Simulation summary

HSE06 predicts that a 2D sheet of PTeAsSe₂ (remark: doubtful: the step to a band edge, which was taken from another method's bands, may not hold here) has a calculated lowest direct band-gap energy E_dir of 0.689 eV. r²SCAN gives TiZrN₂O in Cc ((001) biaxial strain, ε = -1%) a calculated lowest direct band-gap energy E_dir of 2.188 eV. PBEsol gives NbTa₂SbO₁₀ in Pmm2 a calculated lowest direct band-gap energy E_dir of 1.762 eV. PBEsol gives HfZr3O8 in Amm2 (+1.8% shear strain between [001] and [010]) a calculated lowest direct band-gap energy E_dir of 4.185 eV. PBE predicts that InAlO3 in R32 has a calculated lowest direct band-gap energy E_dir of 2.590 eV. HSE06@PBE predicts that Al₃PAs₂ in I4̄m2 (+2.25% uniaxial strain parallel to [100]) has a calculated lowest direct band-gap energy E_dir of 2.357 eV. PBE predicts that SnSiS₂Se₂ in C2 ((001) biaxial strain, ε = +3%) has a calculated lowest direct band-gap energy E_dir of 1.727 eV. SCAN predicts that Li2InScO4 in P-3m1 has a calculated lowest direct band-gap energy E_dir of 2.852 eV. r²SCAN predicts that scheelite hafnium germanate (pressure: 5 GPa) has a calculated lowest direct band-gap energy E_dir of 5.180 eV. HSE06@PBE predicts that Ge₂As₂Te₅ in P3̄m1 (+1% uniaxial strain parallel to [112̄0]) (remark: doubtful: the step to a band edge, which was taken from another method's bands, may not hold here) has a calculated lowest direct band-gap energy E_dir of 0.558 eV. HSE06@PBE predicts that strontium nitride chloride (Sr₂NCl) in R3̄m ((0001) biaxial strain, ε = -2%) has a calculated lowest direct band-gap energy E_dir of 2.984 eV. WC predicts that Cd2MgS3 in P3m1 (+3.6% biaxial strain in the (0001) plane, other dimensions held) has a calculated lowest direct band-gap energy E_dir of 1.300 eV. PBE+D4 gives AuCuO in Cmme (at 1.5 GPa) (remark: doubtful: the gap is so narrow that the bands may be crossed or inverted) a calculated lowest direct band-gap energy E_dir of 0.133 eV. r²SCAN predicts that AlGaIn₂O₆ in R3 has a calculated lowest direct band-gap energy E_dir of 2.683 eV. r²SCAN gives Y₃Ge₆N₁₁ in P4bm a calculated lowest direct band-gap energy E_dir of 3.338 eV. HSE06 predicts that B2 cesium bromide has a calculated lowest direct band-gap energy E_dir of 5.441 eV. Experiment gives CsBr (Pm-3m) a band gap of 7.3 eV (CsCl type, mostly low-temperature values). revTPSS gives a 2D sheet of cuprous bromide (CuBr) a calculated lowest direct band-gap energy E_dir of 1.800 eV. LDA gives FeAsCl in Pmn2₁ a calculated lowest direct band-gap energy E_dir of 0.385 eV. HSE06@PBE predicts that Na3LiI4 in P-43m has a calculated lowest direct band-gap energy E_dir of 4.802 eV. HSE06@PBE predicts that a sheet of Pb2SSe (on the lattice of Sn2SSe) (remark: doubtful: the k-points may have missed a band edge, or a crossing of bands) has a calculated lowest direct band-gap energy E_dir of 1.232 eV. PBEsol gives BaSrHfTiO6 in Pmmm a calculated lowest direct band-gap energy E_dir of 2.361 eV. HSE06 gives CdI2-type magnesium iodide ((0001) biaxial strain, ε = +2%) a calculated lowest direct band-gap energy E_dir of 4.463 eV. GW (G0W0 from PBE) predicts that silver(I) tetrafluoroborate (AgBF₄) in Cmcm has a calculated lowest direct band-gap energy E_dir of 7.205 eV. r2SCAN+D3(BJ) gives PbGePAs in R3m a calculated lowest direct band-gap energy E_dir of 0.707 eV.